Simulation summary

Calculations on ScZrPSe (R3m) with PET-OMat-S (machine-learned potential) (remark: without LO-TO splitting) yield a highest-frequency Γ mode without LO–TO splitting of 375 cm^-1.

With PET-OMat-S (machine-learned potential), we obtain for hexagonal ZrAuGa (P6_3mc) (remark: without LO-TO splitting) a highest-frequency Γ mode without LO–TO splitting of 203 cm^-1.